Computed values

crystal, space group, case, theory, result
LiGaN, "P3̄m1, no. 164", -, "r2SCAN with the gap of HSE06, with independent particles", extinction coefficient k of the film at 193 nm 1.50; film RI at 193 nm 2.90
stannite CuZn₂GaSe₄, "I4̄2m, no. 121", -, r²SCAN, ρ_calc 5.41 g/cc; decomposition energy (negative if stable) 4 meV per atom; E_coh 3.18 eV per atom
Mg4Ag3, I4/mmm, -, r²SCAN, B0 63 GPa
CsZnInAs₂, "C2/m, no. 12", -, AMSET (on HSE06's bands), μn (photodiode) 55.6 cm²/(V s); photodiode hole mobility μh 26.2 cm²/(V s)
Cu2In3Al, P-4m2, -, "phonons alone in r2SCAN, at 300 K", "electron λ_mfp (300 K, r2SCAN) 18.9 nm"
BiGeTe₃, "Cmc2₁, no. 36", "temperature: 900, bands: hse06", "Boltzmann transport with scattering in proportion to the density of states (r2SCAN's bands fitted to HSE06's, with spin-orbit coupling)", undoped Seebeck coefficient at 900 K (scattering rate proportional to the DOS) -138 μV/K
Sc2PbN, P63/mmc, -, "phonons alone in r2SCAN, at 300 K", "electron λ_mfp (300 K, r2SCAN) 10.9 nm"
KSbTe₂, "R3̄m, no. 166", "temperature: 600, bands: hse06, doping: 21", "Boltzmann transport at a constant relaxation time (r2SCAN's bands fitted to HSE06's, with spin-orbit coupling)", "(S²σ)_max for electron doping (CRTA, τ = 10 fs, T = 600 K) 8.9 μW/(cm K²); maximum n-type power factor along the best axis at 600 K (τ = 10 fs) 13.2 μW/(cm K²); n-type power factor anisotropy at 600 K (best-axis peak over worst-axis value at the same doping) 44.0; thermoelectric power for 10²¹ holes/cm³ at 600 K assuming a constant relaxation time 164 μV/K; inertial (conductivity) effective mass at 10²¹ holes/cm³ and 600 K 1.12 m0; hole complexity factor at 600 K and p = 10²¹ cm⁻³ 5.5"
nitrosonium hexafluorophosphate, "Pc, no. 7", -, BSE on r2SCAN, linear dichroism in O K-edge XAS 13.28 Mb; Bethe-Salpeter exciton binding energy Eb of the first O 1s absorption peak 8.1 eV
Cr₃Tc₂C₄, "R3m, no. 160", -, "phonons alone in r2SCAN, at 300 K", "electron λ_mfp (300 K, r2SCAN, any SOC correction applied) 6.3 nm; electron-phonon resistivity ρe-ph at T = 300 K 20.32 micro-ohm cm"
(SF3)(BF4), F23, element: S, BSE on r2SCAN, Bethe-Salpeter exciton binding energy Eb of the first S 1s absorption peak 8.0 eV; linear dichroism in S K-edge XAS 0.00 Mb
Li₃YP₂, "P3̄m1, no. 164", -, r2SCAN+rVV10, B0 66 GPa